Calculations on Sn2PtS4Se2 (C2/m, monoclinic) with PBE+D3(BJ) yield a ΔEf of -0.49 eV atom⁻¹.